Computed values

crystal; symmetry; functional; result
InGaSSe; R3m, #160; HSEsol; calculated lowest direct bandgap 1.401 eV
Lu2ZnTiO6; R-3; HSE; "calculated lowest direct bandgap 4.966 eV; hole conductivity effective mass (directional harmonic mean) 1.029 m₀; Hill-averaged shear modulus G_H 64.73 GPa; E_VRH 167.4 GPa; second-order elastic constant C11 282.5 GPa; second-order elastic constant C12 146.4 GPa"